Calculated properties

perovskite SrTiO3 with 4 Ca for Sr in 8 formula units (one quasi-random cell, (001) film at +2% biaxial strain, space group Pm, pseudocubic axes a ≤ b) was studied in DFT-LDA (remark: not checked against measurements; for one orientation of the dopants), where its lattice constant a equals 3.899 Å, its lattice constant b equals 3.899 Å, its lattice constant c equals 3.753 Å and its volume per formula unit equals 57.06 Å³.

The reaction [C2H2N3]* + MoO2Cl2 → Cl* + [C2H2N3]MoO2Cl at a full inhibitor layer of 1,2,4-triazole (bound by triazole + NH2* → C2H2N3* + NH3; 3.4 per nm²), less one molecule per cell, on amorphous Si3N4 with 4.3 NH2 and 4.3 NH per nm² (1.16 nm² cell, gas at 10 Pa) was studied in transition-state theory on r2SCAN+rVV10 (remark: not checked against measurements; its edge-sharing tetrahedra may be unusually reactive; one patch of a glass that a learned potential made; the slab has a lower form; with estimated vibrations), where its log10 of the net rate per site in s⁻¹, ignoring competing reactions (250 °C) equals -14.8, its log10 of the net rate per site in s⁻¹, ignoring competing reactions (400 °C) equals -11.4 and its log10 of the net rate per site in s⁻¹, ignoring competing reactions (550 °C) equals -9.5.

Within r2SCAN+rVV10, the reaction [C4H4N]* + HfCp(NMe2)3 → NMe2* + [C4H4N]Hf(C5H5)(NMe2)2 (HfCp(NMe2)3 = (cyclopentadienyl)tris(dimethylamido)hafnium) at a full inhibitor layer of pyrrole (bound by pyrrole + OH* → C4H4N* + H2O; 3.3 per nm²) on amorphous HfO2 with 6.7 OH per nm² (1.19 nm² cell) (remark: not checked against measurements; one patch of a glass that a learned potential made) is found to have a reaction energy (from the separated reactants to the adsorbed products) of -1.04 eV and a reaction energy (from the separated reactants to the separated products) of 0.11 eV.

Cleavage on the (110) plane of Si (Fd-3m) (with a stepped cut in a cell of 7.69 × 10.88 Å) was studied in r2SCAN meta-GGA (remark: not checked against measurements), where its relaxed work of separation (both faces together, for the lowest structure found in r2SCAN) equals 3.40 J/m².

The Hᵢ–O_{S} pair in 2H-molybdenum disulphide (2H polytype, at the measured lattice, charge +1, C3v symmetry, local vibrational mode: the highest of 3, mainly a stretch of O-H) was studied in r2SCAN meta-GGA, where its share of the mode's kinetic energy (on the defect's H) equals 0.94, its share of the mode's kinetic energy (on the defect's O) equals 0.06 and its angle of the motion from the c axis (for the defect's H) equals 0 degrees.

Within GGA-PBEsol, grain boundary self-diffusion along the (101̄1)[12̄10] symmetric tilt boundary in hcp Ru (remark: the same calculation in r2SCAN missed its lab check; may depend on the cell's width) is found to have an activation energy in the easiest direction minus the bulk's of -1.88 eV.

Within r2SCAN-D4/SMD//B3LYP-D4, the oxidation by aqueous H₂O₂ of the Si–Si bond in silicon modeled as a SiH₂(OH)–SiH₂F cluster (stepwise oxidation mechanism, 3 additional explicit waters, etchant concentration 1 mol/L) (remark: this method missed its lab check; in ωB97M-V/SMD it lies below a neighboring minimum, so is no barrier from that side) is found to have a Gibbs energy of the first transition state relative to the separated reactants (Si-O forms and H transfer, 25 °C) of 17.6 kJ/mol.

Rh(CH3C(O)CC(CH3)O)(acac) adsorbed on Al/Rh-terminated RhAl(110) (acac: acetylacetonate) was studied in rev-vdW-DF2, where its net Bader charge on the adsorbate equals -1.99 e, its work function change on adsorption (one adsorbate per 1.77 nm²) equals -1.10 eV and its highest harmonic wavenumber of the adsorbate equals 3107 cm-1.

Within transition-state theory on ωB97M-V//r2SCAN+rVV10, the reaction O-H* + HfCp2Cl2 → O-Hf(C5H5)2Cl* + HCl (HfCp2Cl2 = dichlorobis(cyclopentadienyl)hafnium) at a full inhibitor layer of bis(dimethylamino)dimethylsilane (bound by SiMe2(NMe2)2 + H* → SiC4H12N* + C2H7N; 2.1 per nm²), less one molecule per cell, on non-crystalline SiO₂ with 4.1 surface OH groups per square nanometer (A = 1.45 nm², P = 10 Pa) (remark: not checked against measurements; one patch of a glass that a learned potential made; the reference layer relaxed to a lower form; the slab has a lower form; with estimated vibrations) is found to have a Arrhenius activation energy of the reaction from the adsorbed state (250 °C) of 1.11 eV, a log10 of the rate constant of the reaction from the adsorbed state in s⁻¹ (250 °C) of 1.0, a log10 of the reverse rate constant in s⁻¹ (250 °C) of 7.3 and a log10 of the reaction probability per collision (250 °C) of -8.3.

Within r2SCAN + a Boltzmann size-effect model, InLi₂Pd (F4̄3m, cubic) ((001) surface orientation, [110] transport direction, no grain boundaries, purely diffuse surface scattering) (remark: not checked against measurements; its bulk resistivity comes from a calculation that missed its lab check) is found to have a square-wire resistivity at 295 K (5 nm wide) of 26.6 μΩ cm, a square-wire resistivity at 295 K (10 nm wide) of 17.2 μΩ cm and a square-wire resistivity at 295 K (20 nm wide) of 12.5 μΩ cm.

Within LAK on r2SCAN geometries, a Zn atom (bonded to 4 O at 1.92 to 1.98 Å) in amorphous In-Zn oxide (In:Zn = 1:1) (defect-free, quenched sample 2) (remark: such values missed their lab check; a learned potential made the glass) is found to have a quadrupole coupling C_Q of ⁶⁷Zn of 18.9 MHz.

Within scalar-relativistic PBE0, a neutral F atom interacting with a neutral Mg atom in vacuum (zero of energy at infinitely separated atoms, lowest electronic state obtained) (remark: not checked against measurements) is found to have an interaction energy (0.1 Å apart) of 8214.3 eV, an interaction energy (0.15 Å apart) of 4260.1 eV, an interaction energy (0.2 Å apart) of 2577.1 eV, an interaction energy (0.25 Å apart) of 1675.5 eV, an interaction energy (0.3 Å apart) of 1122.8 eV and an interaction energy (0.35 Å apart) of 769.5 eV.

Within r2SCAN-D4//ωB97X-D3(BJ), the GeH₃⁺ + GeCl₃ + 2e⁻ fragmentation channel of gas-phase Ge(GeH₃)Cl₃ under electron impact (remark: not checked against measurements) is found to have a thermochemical threshold energy at 0 K of 10.85 eV.

Within r2SCAN meta-GGA, N_O in amorphous In-Ga oxide (In:Ga = 1:1) (charge -1, as a nitride ion, with N bonded to Ga at 1.87 Å, Ga at 1.88 Å, In at 2.07 Å, Ga at 2.22 Å) (remark: a learned potential made the glass) is found to have a highest harmonic wavenumber of the defect's atoms, with the host held of 734 cm-1 and a Bader charge of that N of -1.61 e.

Within harmonic transition-state theory on r2SCAN+rVV10//rev-vdW-DF2, Ti(NH)I₄* → TiI₄* + NH* on N/Ti-terminated TiN(100) (remark: the same calculation in rev-vdW-DF2 missed its lab check on barriers; an adsorbed state has a lower form, perhaps behind a barrier; the saddle has no imaginary mode on a rigid slab; a lower minimum than the products' lies just after the saddle) is found to have a log10 of the backward rate constant in s⁻¹ (300 °C, per site at unit coverages) of 9.8.

gaseous HfF4(NMe3) (name: tetrafluoro(trimethylamine)hafnium) was studied in ωB97X-D3(BJ), where its Hf-F distance (center to ligand) equals 1.930 Å, its Hf-N distance equals 2.407 Å, its smallest F-Hf-F angle equals 99 degrees, its largest F-Hf-F angle equals 118 degrees, its smallest F-Hf-N angle equals 81 degrees and its largest F-Hf-N angle equals 180 degrees.

A Si atom (in C3H9OSi; bonded to O and 3 C) of reacted SiMe3(OMe) (split into C3H9OSi (on Al and Ru) and CH3 (on Al and Ru)) on clean RuAl(110) (coverage 1.00 × 10¹⁴ cm⁻²) was studied in r2SCAN on r2SCAN+rVV10 geometries (remark: other products may be lower), where its Bader charge of Si (ground state) equals 2.89 e, its Bader charge of Si (with the core hole, counting its charge) equals 2.20 e and its adsorbate's gain of Bader electrons with the core hole (which overstates the charge transfer) equals 0.39.

Within B3LYP-D4/C-PCM, the first transition state in the aqueous cleavage of the Si-Si bond of Si(SiH3)(PH2)(OH)-SiH3 (a cluster model of silicon with phosphorus) by water (3 further explicit waters, in pure water, associative path; at this point: Si-O forms and 2 H transfers) is found to have a Si-Si distance (bond to the leaving group) of 2.350 Å, a magnitude of the imaginary frequency of 411 cm-1, a Si-O distance (forming bond) of 1.767 Å and an angle between the forming bond and the bond to the leaving group of 98 degrees.

the reaction SiH3SiH2* → SiH3* + SiH2* on W(110) was studied in harmonic transition-state theory on optB88-vdW//rev-vdW-DF2 (remark: the same calculation in rev-vdW-DF2 missed its lab check on barriers; an adsorbate has partly split; the path may rise further; the barrier may be far too high, as the path may not begin at the reactant's lowest pose; only an estimate, as no saddle converged; further bonds break past the saddle), where its log10 of the forward rate constant in s⁻¹ (200 °C) equals -7.3, its log10 of the forward rate constant in s⁻¹ (300 °C) equals -3.6 and its log10 of the forward rate constant in s⁻¹ (400 °C) equals -0.9.

a bilayer of α-In2Se3 (fourfold side up) on α-In2Se3 (fourfold side down) in AbBcA AcBbA stacking (strain: +2% biaxial, stacking order: bottom → top, anions: uppercase) was studied in r2SCAN+rVV10 (remark: not checked against measurements), where its energy relative to AbBcA BaCcB stacking equals 111.91 meV per unit cell and its interlayer spacing between the facing atomic planes equals 3.910 Å.

an isolated pair of neutral Be and Y atoms (lowest electronic state found, relative to the separate atoms) was studied in scalar-relativistic r2SCAN (remark: not checked against measurements), where its interaction energy (0.1 Å apart) equals 10730.7 eV, its interaction energy (0.125 Å apart) equals 7411.1 eV, its interaction energy (0.15 Å apart) equals 5354.6 eV, its interaction energy (0.2 Å apart) equals 3100.9 eV, its interaction energy (0.25 Å apart) equals 2002.6 eV and its interaction energy (0.3 Å apart) equals 1384.3 eV.

The reaction [C8H17S]* + Ru(tmm)(CO)3 → [C8H17S]Ru(tmm)(CO)2* + CO (Ru(tmm)(CO)3 = tricarbonyl(trimethylenemethane)ruthenium) at a full inhibitor layer of 1-octanethiol (bound by OctSH → C8H17S* + ½ H2; 6.1 per nm²) on Cu (111), bare (1.48 nm² surface unit cell) was studied in optB88-vdW//r2SCAN+rVV10 (remark: not checked against measurements; from a constrained structure, not a true saddle), where its transition-state energy (relative to the separated reactants) equals 9.02 eV and its activation barrier (from the adsorbed state) equals 9.47 eV.

Within optB88-vdW//rev-vdW-DF2, the reaction CNH2* → NH2* + C* on Si-terminated IrSi(011) (axes b < a < c) (remark: the same calculation in rev-vdW-DF2 missed its lab check) is found to have an activation barrier from the adsorbed reactant of 1.27 eV.

Within ωB97X-D3(BJ), the reactant complex for gas-phase abstraction from BBr₃ by SiCl₃ to give BBr₂ and SiBrCl₃ (2S+1 = 2) is found to have an entropy at 298 K and 1 bar relative to the separated reactants of -176.3 J/(mol K), a B-Si distance (additional bond between the two reactants) of 2.19 Å, a B-Si Mayer bond order (additional bond between the two reactants) of 0.54, a total Hirshfeld charge on the first reactant's atoms of -0.09 e and a net spin population on the first reactant's atoms of 0.62.